DFT results

InGa3N3Sb in Pm, no. 6; HSE06 (remark: doubtful); density of states within about 0.2 eV of the Fermi level 0.119 states/eV per atom
BiCu2Sn4 in R-3m; rVV10 (remark: doubtful); density of states within about 0.2 eV of the Fermi level 0.447 states/eV per atom
LaRuRh in Imma; PBEsol; density of states within about 0.2 eV of the Fermi level 0.789 states/eV per atom; shear modulus (Hill average) 46.54 GPa; Young's modulus (Hill average) 126.9 GPa; Poisson's ratio (Hill average) 0.363; longitudinal speed of sound in a polycrystal 4.575 km/s; transverse speed of sound in a polycrystal 2.119 km/s
SrYZn2Si2 in P-3m1; r2SCAN; density of states within about 0.2 eV of the Fermi level 0.395 states/eV per atom; Drude plasma energy (mean over directions) 2.772 eV; Drude plasma energy (in the basal plane) 3.325 eV; Drude plasma energy (along c) 0.972 eV; resistivity times mean free path, ρλ (mean over directions) 28.40 10⁻¹⁶ Ω m²; resistivity times mean free path, ρλ (in the basal plane) 20.29 10⁻¹⁶ Ω m²
titanium tungsten carbide TiWC in Cm, no. 8; LDA; density of states within about 0.2 eV of the Fermi level 0.428 states/eV per atom
ScZrPSe in R3m, no. 160; r2SCAN; density of states within about 0.2 eV of the Fermi level 0.291 states/eV per atom; mean Fermi velocity 3.319 10⁵ m/s; Drude plasma energy (mean over directions) 2.145 eV; Drude plasma energy (in the basal plane) 2.429 eV; Drude plasma energy (along c) 1.415 eV; resistivity times mean free path, ρλ (mean over directions) 44.02 10⁻¹⁶ Ω m²
Sr-Pd-Al-Ga compound Sr2PdAl2Ga in P-6m2, no. 187; r2SCAN; density of states within about 0.2 eV of the Fermi level 0.628 states/eV per atom
Sc-Cu-Al compound ScCu2Al3 in P6/mmm, no. 191; LDA; density of states within about 0.2 eV of the Fermi level 0.297 states/eV per atom; shear modulus (Hill average) 84.71 GPa; Young's modulus (Hill average) 205.1 GPa; elastic constant C11 214.6 GPa; elastic constant C12 55.36 GPa; elastic constant C13 67.69 GPa
Y-Fe-Zn compound YFe2Zn in R3m, no. 160; PBEsol; density of states within about 0.2 eV of the Fermi level 0.750 states/eV per atom; mean Fermi velocity 2.297 10⁵ m/s; spin polarisation near the Fermi level -7.90 %; shear modulus (Hill average) 49.02 GPa; Young's modulus (Hill average) 127.1 GPa; elastic constant C11 213.5 GPa
dihafnium silicide in I4/mcm, no. 140; LDA; density of states within about 0.2 eV of the Fermi level 0.417 states/eV per atom
Ta-Ti-Rh compound TaTi5Rh2 in P-4m2, no. 115; HSE03+SOC; density of states within about 0.2 eV of the Fermi level 1.050 states/eV per atom
Y-Au-Al compound YAu2Al in Fm-3m, no. 225, with the lattice vectors of YAu2In; HSE06; density of states within about 0.2 eV of the Fermi level 0.369 states/eV per atom; mean Fermi velocity 9.117 10⁵ m/s